Ba2GaSe4 [P21/c] was studied in r2SCAN+rVV10, where its rate of change of the band gap with pressure equals -43.3 meV/GPa, its calculated ∂E$_g$/∂(ln V) equals 1.53 eV, its calculated dE_g^dir/d ln V equals 1.53 eV and its K equals 35.3 GPa.
Within r2SCAN+U, CrO$_{24}$P$_6$V$_3$ [R3] is found to have a rate of change of the band gap with pressure of -4.7 meV/GPa, a calculated ∂E$_g$/∂(ln V) of 0.30 eV, a calculated dE_g^dir/d ln V of 0.48 eV, a logarithmic volume derivative of the magnetic moment of 0.14 and a K of 63.4 GPa.
pyrochlore Lu$_2$O$_7$V$_2$ was studied in r2SCAN+U, where its rate of change of the band gap with pressure equals -1.5 meV/GPa, its calculated ∂E$_g$/∂(ln V) equals 0.33 eV, its calculated dE_g^dir/d ln V equals -0.55 eV, its logarithmic volume derivative of the magnetic moment equals 0.46 and its K equals 219 GPa.
Within r2SCAN+rVV10, AuCaLaSe$_3$ [Cmcm] is found to have a rate of change of the band gap with pressure of 12.0 meV/GPa, a calculated ∂E$_g$/∂(ln V) of -0.62 eV, a calculated dE_g^dir/d ln V of -0.62 eV and a K of 51.8 GPa.
Cl$_9$Cs$_3$V$_2$ [P6$_3$/mmc] was studied in r2SCAN+U+rVV10, where its rate of change of the band gap with pressure equals -66.8 meV/GPa, its calculated ∂E$_g$/∂(ln V) equals 1.11 eV, its calculated dE_g^dir/d ln V equals 0.78 eV, its logarithmic volume derivative of the magnetic moment equals 0.02 and its K equals 16.6 GPa.
Within r2SCAN+rVV10, AuSe$_3$SrY [P2$_1$/m] is found to have a rate of change of the band gap with pressure of -37.0 meV/GPa, a calculated ∂E$_g$/∂(ln V) of 1.86 eV, a calculated dE_g^dir/d ln V of 1.86 eV and a K of 50.2 GPa.
Within r2SCAN+U, Ca$_2$Fe$_{22}$O$_{33}$ [P1] is found to have a rate of change of the band gap with pressure of -11.4 meV/GPa, a calculated ∂E$_g$/∂(ln V) of 1.93 eV, a calculated dE_g^dir/d ln V of 1.67 eV, a logarithmic volume derivative of the magnetic moment of 0.11 and a K of 169 GPa.
Within r2SCAN+U, FMnO$_4$S [C2/c] is found to have a rate of change of the band gap with pressure of 17.6 meV/GPa, a calculated ∂E$_g$/∂(ln V) of -0.91 eV, a calculated dE_g^dir/d ln V of -0.91 eV, a logarithmic volume derivative of the magnetic moment of 0.07 and a K of 51.6 GPa.
Within r2SCAN meta-GGA, C-type RhP3O9 [Cc] is found to have a rate of change of the band gap with pressure of 38.5 meV/GPa, a calculated ∂E$_g$/∂(ln V) of -2.55 eV, a calculated dE_g^dir/d ln V of -2.55 eV and a K of 66.4 GPa.
Within r2SCAN meta-GGA, Ag$_2$AsO$_6$V [P$\bar{1}$] is found to have a rate of change of the band gap with pressure of 13.7 meV/GPa, a calculated ∂E$_g$/∂(ln V) of -0.74 eV, a calculated dE_g^dir/d ln V of -0.64 eV and a K of 53.9 GPa.
Within r2SCAN meta-GGA, Cu$_2$F$_2$O [Fddd] is found to have a rate of change of the band gap with pressure of -20.1 meV/GPa, a calculated ∂E$_g$/∂(ln V) of 0.45 eV, a calculated dE_g^dir/d ln V of 0.32 eV, a logarithmic volume derivative of the magnetic moment of 0.14 and a K of 22.1 GPa.
Within r2SCAN+rVV10, Ba$_2$GaGeP [P2$_1$/m] is found to have a rate of change of the band gap with pressure of -13.9 meV/GPa, a calculated ∂E$_g$/∂(ln V) of 0.44 eV, a calculated dE_g^dir/d ln V of 1.55 eV and a K of 31.9 GPa.
Cs3As [P63cm] was studied in r2SCAN+rVV10, where its rate of change of the band gap with pressure equals 218 meV/GPa, its calculated ∂E$_g$/∂(ln V) equals -2.45 eV, its calculated dE_g^dir/d ln V equals -2.30 eV and its K equals 11.2 GPa.
Sr3LaV2O8 [Amm2] was studied in r2SCAN+U, where its rate of change of the band gap with pressure equals -10.3 meV/GPa, its calculated ∂E$_g$/∂(ln V) equals 1.49 eV, its calculated dE_g^dir/d ln V equals 1.27 eV, its logarithmic volume derivative of the magnetic moment equals 0.05 and its K equals 144 GPa.
Within r2SCAN meta-GGA, Al$_4$BaBi$_2$O$_{12}$ [I4/m] is found to have a rate of change of the band gap with pressure of 34.0 meV/GPa, a calculated ∂E$_g$/∂(ln V) of -4.86 eV, a calculated dE_g^dir/d ln V of -4.86 eV and a K of 143 GPa.
Within r2SCAN meta-GGA, Mg$_2$Nb$_2$O$_8$Sn [C2/c] is found to have a rate of change of the band gap with pressure of -54.8 meV/GPa, a calculated ∂E$_g$/∂(ln V) of 6.08 eV, a calculated dE_g^dir/d ln V of 6.06 eV and a K of 111 GPa.